Simulation summary

When MgO3Zn2 (I4/mmm) (-2.25% uniaxial strain along [001]) is calculated with PBEsol (remark: doubtful), the mean transverse strain is 0.828 %.